Simulation summary

Crystal & Space group & Case & Functional & Remark & Result \\
\hline
scheelite ScVO$_4$ & - & Ta$_{V}$ defect, on 1 of 8 sublattice sites & PBEsol & - & substitution energy E$_{sub}$ -1.5 eV \\
Al1 Co1 F6 & #148 & Hg$_{Al}$ defect, on 1 of 4 sublattice sites & HSE06 & - & net spin magnetization integrated over the cell 15 Bohr magnetons; largest on-site spin moment 3.355 Bohr magnetons \\
Cd1 S1 Se5 Zn5 & #156 & Ga$_{Zn}$ defect (site 1 of 5), on 1 of 15 sublattice sites & SOGGA & doubtful: the moment doesn't fit the electron count, so bands are partly filled on this k-mesh & calculated max. energy gap near E$_F$ 0.866 eV; calculated HOMO-LUMO energy gap ΔE$_{HL}$ 0.000 eV \\
Mn1 O5 Se2 & #15 & (0 0 1) surface, film thickness 12.7 Å & r2SCAN+rVV10 & - & ionization energy 5.3 eV \\